First-principles data

Formula & Symmetry & Case & Theory & Remark & Effective mass of electrons [m_e] \\
\hline
YSc5In2N8 & R3m & +4.5% uniaxial strain along [11-20] & r²SCAN & doubtful & 0.59 \\